compound  space group  case  method  remark  result  experiment
Al3As6GaIn2  Cm  -1% biaxial strain in the (010) plane  PBE  -  lattice constant a 17.93 Å; cell length b 4.184 Å; cell parameter along the c axis 8.241 Å; mass density 4.580 g cm⁻³; nearest-neighbor distance averaged over all atoms 2.496 Å; shortest Ga–neighbor distance in the first coordination shell 2.483 Å  -
HfNb2N3  I4/mmm  on the lattice of HfZr2N3  PBE  -  mean Nb-site bond distance (CN = 6) 2.311 Å  -
ZrTiSe2Te2  P2/m  -  LDA  -  volume 24.8 Å3/atom  -
Ga2In2SeTe3  Pmm2  +1.5% shear strain between [001] and [100]  PBEsol  -  density of states N(E) averaged over approximately EF ± 0.2 eV 0.402 states/eV per atom; strain energy Es 0.542 meV per atom; shear component of the stress tensor 0.498 GPa  -
Cd3MgSe2Te2  P3m1  -  SevenNet-l3i5+D3(BJ) (machine-learned potential)  -  formation energy from the elements -0.56 eV per atom  -
ClLi4P  R-3m  -1% biaxial strain in the (0001) plane  GW (G₀W₀@PBE)  -  calculated band-gap energy 1.86 eV  -
Cs4S3Si3  Fmm2  -  PBEsol  -  calculated band-gap energy 0.00 eV  -
bcc Fe  Im-3m  +1% biaxial strain in the (001) plane  PBE  -  total magnetic moment per atom 2.24 μB/atom  unstrained Fe (bcc, Im-3m): saturation moment per atom = 2.2 μB
AlGeHSr  P3m1  -  GW (G₀W₀@LDA)  -  calculated band-gap energy 0.94 eV  -
C5GeSi5Sn  P3m1  -  PBE  -  lattice constant a 3.251 Å; cell parameter along the c axis 16.77 Å; mass density 4.239 g cm⁻³; nearest-neighbor distance averaged over all atoms 1.953 Å; shortest Ge–neighbor distance in the first coordination shell 2.312 Å; longest Ge bond length in the first coordination shell 2.420 Å  -
TaC  P63/mmc  started as NiAs type  PBEsol  -  compression modulus 316 GPa  TaC (rock salt, Fm-3m): bulk modulus = 283 GPa (single crystal, from measured single-crystal elastic constants)
AuMn  Pm-3m  -  PBEsol  not the ground state  total magnetic moment per atom 2.02 μB/atom  -
HfNi6Zr  P-6m2  -  PET-OMat-S (machine-learned potential)  without LO-TO splitting  highest Γ-point phonon frequency 250 cm^-1  -
Ag4Fe2O5  Fddd  -  PBE+U  -  lattice constant a 5.910 Å; cell length b 9.122 Å; cell parameter along the c axis 22.57 Å  -
MoO6W  P4mm  +2.25% biaxial strain in the (001) plane  r2SCAN  -  out-of-plane strain normal to (001) -1.943 %  -
Co9NbTaTi  P4mm  +1% biaxial strain in the (001) plane  PW91  -  volume 11.9 Å3/atom  -
Cd4SeTe3  Pmm2  -4.5% biaxial strain in the (100) plane  r2SCAN  -  lattice constant a 4.783 Å; cell length b 8.728 Å; cell parameter along the c axis 6.142 Å; mass density 5.903 g cm⁻³; nearest-neighbor distance averaged over all atoms 2.712 Å; shortest Te–neighbor distance in the first coordination shell 2.773 Å  -
NiSi6Ti2  I4/mmm  -  r2SCAN  -  volume 15.1 Å3/atom  -
Ga2GeTe4  -  nanosheet  PBEsol  -  nearest-neighbor distance averaged over all atoms 2.759 Å; thickness d from the bottommost to the topmost atom 10.09 Å; lattice constant a 3.999 Å; mean Ga-site bond distance (CN = 6) 2.838 Å  -
MoN2Nb  P-3m1  -  PBE  without LO-TO splitting  highest Γ-point phonon frequency 579 cm^-1  -
TiMoSe4  Pmma  at 2 GPa  r2SCAN+rVV10  -  density of states N(E) averaged over approximately EF ± 0.4 eV 0.519 states/eV per atom  -
Ag6InSn  P4/mmm  +1.5% biaxial strain in the (001) plane  LDA  doubtful  density of states N(E) averaged over approximately EF ± 0.2 eV 0.305 states/eV per atom; strain energy Es 0.907 meV per atom  -
CN2Ta6  C2/m  -1.2% biaxial strain in the (001) plane  PET-OMat-S (machine-learned potential)  -  strain energy Es 3.935 meV per atom; mean in-plane stress σ∥ (positive = tensile) -3.980 GPa  -
CoCuGe2  Pnnm  -  PBEsol  -  formation energy from the elements -0.10 eV per atom  -
Pb2Si3C5  C2  -  PBE  -  hole effective mass mh* harmonically averaged over directions 0.534 m_e  -
Mo3ReS8  P-6m2  at 0.5 GPa  GFN1-xTB (tight binding)  doubtful: it relaxed to a cell whose proportions differ from the given one's by over 8%  density of states N(E) averaged over approximately EF ± 0.4 eV 0.204 states/eV per atom  -
Cu2GeO4Sn  P-3m1  -  PBE  -  volume 14.5 Å3/atom  -
Nb2O6PbSr  P4/mmm  -  PBEsol  -  wavenumber of the lowest-lying optical phonon at the Brillouin zone centre (negative if imaginary) -35.81 cm^-1  -
Cu4LiY  F-43m  -1.5% uniaxial strain along [110]  MACE-MPA-0 (machine-learned potential)  -  volume 15.5 Å3/atom  -
Heusler FeNi2Si  -  -  PBE  -  calculated band-gap energy 0.00 eV  -
BMn2O4  P2_1/c  -  PBE+U  -  total magnetic moment per atom 1.29 μB/atom  -
S2V  -  nanosheet, on the lattice of TaS2  PET-OMat-S (machine-learned potential)  -  wavenumber of the lowest-lying optical phonon at the Brillouin zone centre (negative if imaginary) 183.3 cm^-1  -